First-principles data

[SevenNet-0 (machine-learned potential)] Hf4CO (space group Cmmm): heat of formation = -1.18 eV/atom
[PBEsol] AuLa6Pt2 (space group P-31m, No. 162): heat of formation = -0.54 eV/atom
[r2SCAN] InAlPSb (space group P3m1): heat of formation = -0.33 eV/atom
[HSE06] F6K2LaNa (space group P4/mcc, No. 124): heat of formation = -3.35 eV/atom
[PBEsol] BrCl2Cu3Te6 (space group P1, No. 1): heat of formation = -0.21 eV/atom
[PET-OMAD-S (machine-learned potential)] Mg2Zn2Se3Te (space group C2): heat of formation = -0.84 eV/atom
[SevenNet-l3i5 (machine-learned potential)] FeHf5Mo4 (space group P4/mmm, No. 123): heat of formation = -0.18 eV/atom
[PBEsol] Ca3CrN3 (space group Cmcm): heat of formation = -1.05 eV/atom
[MACE-MPA-0 (machine-learned potential)] Ca2Ni9Sr (space group R-3m, No. 166): heat of formation = -0.11 eV/atom
[MACE-MPA-0 (machine-learned potential)] HgSeTe2Zn2 (space group C222, No. 21): heat of formation = -0.29 eV/atom
[r2SCAN+D3(BJ)] GeC (space group P3m1): heat of formation = 0.30 eV/atom
[r2SCAN] Al2As5B2Sb (space group R3m, No. 160): heat of formation = 0.06 eV/atom